Simulation summary

PBEsol predicts that Ag2TaNbO6 in R-3 (uniaxially strained by +2% along [0001]) has a calculated VBM–CBM gap of 1.32 eV.
PBE gives Li6In5Al in P3m1 a formation energy of -0.25 eV per atom.